AuKS5 (Ibam, orthorhombic), As at the S position (As_S), on the crystallographic 16k site with (x, y, z) = (0.21, 0.18, 0.11) / r2SCAN with HSE06 band edges / transition level above valence band (+1/0) 0.78 eV / transition level below conduction band (+1/0) 1.84 eV / transition level above valence band (0/-1) 1.64 eV / transition level below conduction band (0/-1) 0.97 eV
ZnWO3F2 (Cmcm), Al on Zn's site / DD-RSH-CAM (remark: further charges may be stable) / transition level above valence band (+1/0) 5.71 eV / transition level below conduction band (+1/0) 1.09 eV
4H-SiC (P63mc), B on C's site next to Be on Si's site / r2SCAN meta-GGA (remark: B_C–Be_Si(+3) can rearrange into a lower defect; B_C–Be_Si(+2) can rearrange into a lower defect; B_C–Be_Si(+2) has rearranged away from the named sites; B_C–Be_Si can rearrange into a lower defect) / transition level above valence band (+3/+2) -0.17 eV
HfO2 (Pca21, orthorhombic), N–Si defect pair (N_O–Si_Hf) / r2SCAN meta-GGA / transition level above valence band (+3/+1) 1.30 eV / transition level above valence band (+1/-1) 1.47 eV
AlLa3S7Zn (P63, hexagonal), Zr at the La position (Zr_La) / HSE06 hybrid DFT / transition level above valence band (+1/0) 2.24 eV / transition level below conduction band (+1/0) 1.07 eV
AsO4Sb (P21/m, monoclinic), Si at the As position (Si_As) / r2SCAN+rVV10 with HSE06 band edges (remark: further charges may be stable) / transition level above valence band (0/-1) 0.90 eV / transition level below conduction band (0/-1) 3.81 eV
rhombohedral Ca3SiO5 (R3m), C on O's site, site 9b at 0.12 0.88 0.46 / r2SCAN with HSE06 band edges (remark: The perfect crystal gains by a distortion that a defect or a carrier set off in another calculation, so it is probably unstable at 0 K, and these numbers are for the undistorted form) / transition level above valence band (+3/+2) 0.94 eV / transition level below conduction band (+3/+2) 3.88 eV / transition level above valence band (+2/+1) 1.59 eV / transition level below conduction band (+2/+1) 3.23 eV / transition level above valence band (-1/-2) 3.77 eV / transition level below conduction band (-1/-2) 1.05 eV
CdHgSeTe (R3m, rhombohedral), In at the Cd position (In_Cd) / r2SCAN+rVV10 with HSE06 band edges / transition level above valence band (+1/0) 0.40 eV / transition level below conduction band (+1/0) 0.00 eV
BaSc2Si3O10 (P21/m), Al on Si's site, site 2e at 0.43 0.25 0.01 / r2SCAN with HSE06 band edges (remark: further charges may be stable) / transition level above valence band (0/-1) 1.30 eV / transition level below conduction band (0/-1) 5.54 eV
GeLi4O4 (Cmcm, orthorhombic), O vacancy (V_O), Wyckoff position 8f (0, 0.2, 0.51) / HSE06 hybrid DFT (remark: further charges may be stable) / transition level above valence band (+2/+1) 2.19 eV / transition level below conduction band (+2/+1) 4.01 eV / transition level above valence band (+1/0) 2.55 eV / transition level below conduction band (+1/0) 3.64 eV
HfOS (P213, cubic), Al at the Hf position (Al_Hf) / HSE06 hybrid DFT (remark: further charges may be stable) / transition level above valence band (0/-1) 0.59 eV / transition level below conduction band (0/-1) 3.42 eV
Ca5P8 (C2/m, monoclinic), C at the P position (C_P), 4i Wyckoff site with reduced coordinates (0.45, 0, 0.34) / HSE06 hybrid DFT (remark: further charges may be stable) / transition level above valence band (+1/-1) 0.84 eV / transition level below conduction band (+1/-1) 1.04 eV
c-BN, Mg–vacancy defect pair (Mg_B–V_N) / PBE0 / transition level above valence band (+2/+1) 1.01 eV / transition level above valence band (+1/0) 1.44 eV / transition level above valence band (0/-1) 4.97 eV / transition level above valence band (-1/-2) 6.07 eV
Ca3SrTe4 (Cmmm, orthorhombic), Ca vacancy (V_Ca), crystallographic site 4f, (x, y, z) = (0.25, 0.25, 0.5) / r2SCAN+rVV10 with HSE06 band edges / transition level above valence band (-1/-2) 0.48 eV / transition level below conduction band (-1/-2) 1.83 eV
AsIn3Se6 (P-1, triclinic), Se vacancy (V_Se), 2i Wyckoff site with reduced coordinates (0.26, 0.95, 0.09) / DD-RSH-CAM (remark: further charges may be stable) / transition level above valence band (+2/0) 1.12 eV / transition level below conduction band (+2/0) 0.47 eV
zircon (O4SiZr), F–H defect pair (F_O–H_i) / r2SCAN meta-GGA / transition level above valence band (+2/0) 3.07 eV / transition level above valence band (0/-1) 5.18 eV / transition level above valence band (-1/-2) 5.33 eV